Simulation summary

transition-state theory on rev-vdW-DF2//r²SCAN+rVV10 (no better than guessing on published processes) run on bare Ru(0001) surface relative to the GaN(0001) surface with OH on three quarters of its outermost Ga atoms and H2O on the remainder, initial uptake of tricarbonyl(trimethylenemethane)ruthenium with no inhibitor, under 10 Pa of precursor (remark: this method missed its lab check on sticking probabilities; first steps on ideal surfaces, not a film's selectivity; the limits are for a further step that takes 1 s or no time; the slab has a lower form; this approach missed its lab check on selectivity; uptake on Ru(0001) may be too high) finished: lower limit of log10 r_uptake(Ru(0001)) − log10 r_uptake(GaN) at 150 °C = 16.5, lower limit of log10 r_uptake(Ru(0001)) − log10 r_uptake(GaN) at 250 °C = 14.3, lower limit of log10 r_uptake(Ru(0001)) − log10 r_uptake(GaN) at 350 °C = 12.8, upper bound for the uptake rate on Ru(0001) relative to that on GaN, as log10, at 150 °C = 20.5, upper bound for the uptake rate on Ru(0001) relative to that on GaN, as log10, at 250 °C = 17.3, upper bound for the uptake rate on Ru(0001) relative to that on GaN, as log10, at 350 °C = 15.1